r2SCAN+rVV10 on r2SCAN geometries gives an extra W atom in amorphous Si4O5N2 (charge +2, Fermi level at mid-gap, mean over cells' lowest sites) (remark: not checked against measurements; a learned potential made the glass) a solution energy (against bulk W) of 5.84 eV and a solution energy (against a free W atom) of -2.52 eV.